DFT results

formula & symmetry & system & method & result \\
\hline
Pd$_5$AuIn$_4$ & P4/mmm & substitutional copper on the gold site (Cu$_\text{Au}$), substituted fraction x = 1/4 & GAM & density of states within about 0.4 eV of the Fermi level 0.326 states/eV per atom \\
Fe$_6$Co$_5$Ni & P$\bar{3}$m1 & - & DFT-r2SCAN & density of states within about 0.4 eV of the Fermi level 0.622 states/eV per atom; spin polarisation near the Fermi level -56.61 %; largest spin moment on one atom 3.114 μB \\
Ta$_3$W$_4$N$_7$ & P$\bar{6}$m2 & substitutional carbon on the nitrogen site (C$_\text{N}$) (site 4 of 4), C doping level: 4.76% & MS-PBEl & density of states within about 0.4 eV of the Fermi level 0.382 states/eV per atom \\
D019 Fe$_3$Sn & P6$_3$/mmc & substitutional silicon on the tin site (Si$_\text{Sn}$), Si doping level: 25% & LDA (VWN) & density of states within about 0.4 eV of the Fermi level 0.921 states/eV per atom; spin polarisation near the Fermi level -33.95 %; net spin moment of the cell 26.14 μB; largest spin moment on one atom 2.238 μB \\
Sc$_3$SnN$_2$ & P6$_3$/mmc & neutral antisite scandium on the tin sublattice (Sc$_\text{Sn}$), 36-atom supercell & r2SCAN-L & density of states within about 0.4 eV of the Fermi level 0.403 states/eV per atom \\
W$_4$Mo$_5$ & I4/mmm & substitutional vanadium on the tungsten site, V doping level: 12.5% & r2SCAN+SOC & density of states within about 0.4 eV of the Fermi level 0.504 states/eV per atom \\
titanium(II) sulfide (TiS) & P6$_3$/mmc & substitutional silver on the titanium site (Ag$_\text{Ti}$), substituted fraction x = 1/18 & HISS & density of states within about 0.4 eV of the Fermi level 0.408 states/eV per atom \\
YScB$_4$ & P6/mmm & neutral antisite yttrium on the scandium sublattice (Y$_\text{Sc}$), 24-atom supercell & r2SCAN+rVV10 & density of states within about 0.4 eV of the Fermi level 0.286 states/eV per atom \\
TaNiSi & P$\bar{6}$2m & substitutional arsenic on the silicon site (As$_\text{Si}$) (next to 3 Ni and 6 Ta), As doping level: 11.1% & DFT-PBEsol & density of states within about 0.4 eV of the Fermi level 0.698 states/eV per atom \\
TiCo & Pm$\bar{3}$m & substitutional rhodium on the cobalt site (Rh$_\text{Co}$), substituted fraction x = 1/16 & DFT-r2SCAN & density of states within about 0.4 eV of the Fermi level 0.657 states/eV per atom; spin polarisation near the Fermi level 61.46 %; net spin moment of the cell 13.91 μB; largest spin moment on one atom 1.422 μB \\
RhGa$_4$Al & I4/mcm & substitutional iron on the aluminum site (Fe$_\text{Al}$), Fe doping level: 25% & LDA (VWN) & density of states within about 0.4 eV of the Fermi level 0.434 states/eV per atom; spin polarisation near the Fermi level -10.20 %; net spin moment of the cell 2.281 μB; largest spin moment on one atom 2.352 μB \\
Sr$_2$Zn$_4$InAl$_3$ & P$\bar{4}$m2 & neutral antisite aluminum on the zinc sublattice (Al$_\text{Zn}$) (site 1 of 3), 30-atom supercell & DFT-r2SCAN & density of states within about 0.4 eV of the Fermi level 0.334 states/eV per atom \\
TaNb2Mo5 & I4/mmm & - & DFT-HSE06 & density of states within about 0.4 eV of the Fermi level 0.465 states/eV per atom \\
Pd$_2$InSb & P$\bar{6}$m2 & - & N12 & density of states within about 0.4 eV of the Fermi level 0.494 states/eV per atom \\
CaCu2Zn2 & I4/mmm & neutral Zn vacancy, 25-atom cell & DFT-PBEsol & density of states within about 0.4 eV of the Fermi level 0.445 states/eV per atom \\
Cr$_2$Ga & I4/mmm & - & DFT-r2SCAN & density of states within about 0.4 eV of the Fermi level 0.721 states/eV per atom \\
SrPdRhGe2 & P4/nmm & neutral Ge-on-Rh antisite, 30-atom cell & DFT-r2SCAN & density of states within about 0.4 eV of the Fermi level 0.429 states/eV per atom \\
Ti$_4$N & Cmmm & - & optB86b-vdW & density of states within about 0.4 eV of the Fermi level 0.928 states/eV per atom \\
AuSb & Pnma & - & MS-PBEl & density of states within about 0.4 eV of the Fermi level 0.371 states/eV per atom \\
cubic Laves phase lanthanum dialuminide & Fd$\bar{3}$m & - & DFT-HSE06 & density of states within about 0.4 eV of the Fermi level 0.469 states/eV per atom \\
RuCu3Al8 & Pm-3m & Pd substituting for Cu, 1 in 6 & DFT (LDA) & density of states within about 0.4 eV of the Fermi level 0.419 states/eV per atom \\
Cu$_4$GaGe & Imma & - & BEEF-vdW & density of states within about 0.4 eV of the Fermi level 0.247 states/eV per atom \\
MgAu$_{14}$Al & P4/mmm & neutral antisite magnesium on the gold sublattice (Mg$_\text{Au}$) (site 4 of 5), 32-atom supercell & DFT-HSE06 & density of states within about 0.4 eV of the Fermi level 0.252 states/eV per atom \\
SrCaCu$_2$As$_2$ & P$\bar{3}$m1 & neutral antisite copper on the arsenic sublattice (Cu$_\text{As}$), 24-atom supercell & DFT-PBEsol & density of states within about 0.4 eV of the Fermi level 0.265 states/eV per atom \\